Calculated properties

Calculations on a (010)-oriented film of MoTi (about 12 Å thick ({110} on the underlying cubic axes), with Ta for the outermost Ti) with optB88-vdW yield a density of states N(E) averaged over approximately E_F ± 0.2 eV of 1.101 states/eV per atom.